AgS2O6F2 (P-1) by HSE06 -> theoretical 1L band gap 2.23 eV
monoclinic C6H5O3PSn (Cc) by HSE06 -> theoretical 1L band gap 4.69 eV
monoclinic Ni(H2PO4)2·2H2O (P2_1/c) by HSE06 -> theoretical 1L band gap 6.13 eV
hexagonal GeI2 (P6_3mc) by HSE06 -> theoretical 1L band gap 2.80 eV
trigonal CoSeCl (P3m1) by HSE06 -> theoretical 1L band gap 2.88 eV
trigonal V3TeCl7 (P3m1) by HSE06 -> theoretical 1L band gap 2.23 eV
orthorhombic HgAgBr3 (Cmc2_1) by HSE06 -> theoretical 1L band gap 2.32 eV
tetragonal ReLiO2F4 (P-42_1m) by r2SCAN+rVV10 -> theoretical 1L band gap 3.79 eV, theoretical monolayer direct band gap 3.79 eV, theoretical single-layer band gap including spin-orbit interaction 3.68 eV
CuTeSeCl (P21/c) by HSE06 -> theoretical 1L band gap 2.02 eV
monoclinic RuBrCl5 (C2/c) by r2SCAN+rVV10 -> theoretical 1L band gap 0.88 eV, theoretical monolayer direct band gap 0.90 eV
monoclinic SnCu2Te2 (C2/c) by HSE06 -> theoretical 1L band gap 0.92 eV
PtO2 (R-3m) by HSE06 -> theoretical 1L band gap 3.46 eV
C13H12Br2N4OPb (P-1) by HSE06 -> theoretical 1L band gap 2.83 eV
orthorhombic GeS (Pnma) by HSE06 -> theoretical 1L band gap 2.42 eV
rhombohedral AsP (R3m) by HSE06 -> theoretical 1L band gap 2.53 eV
triclinic GeVTe3 (P-1) by r2SCAN+rVV10 -> theoretical 1L band gap 0.26 eV, theoretical monolayer direct band gap 0.28 eV, theoretical single-layer band gap including spin-orbit interaction 0.05 eV
triclinic VPt2S6 (P-1) by HSE06 -> theoretical 1L band gap 1.11 eV
rhombohedral BiSbTe3 (R3m) by HSE06 -> theoretical 1L band gap 1.20 eV
triclinic MgAgBr4 (P-1) by HSE06 -> theoretical 1L band gap 1.16 eV
rhombohedral LuOCl (R-3m) by HSE06 -> theoretical 1L band gap 6.20 eV
monoclinic RhGdBr6 (C2) by HSE06 -> theoretical 1L band gap 3.28 eV
orthorhombic AuYGeTe3 (Cmcm) by r2SCAN+rVV10 -> theoretical 1L band gap 0.06 eV, theoretical single-layer band gap including spin-orbit interaction 0.00 eV
monoclinic Co(C10H8N2)(C2O4) (C2) by HSE06 -> theoretical 1L band gap 2.52 eV
tetragonal Cu2Ca3O4Br2 (I4/mmm) by HSE06 -> theoretical 1L band gap 2.73 eV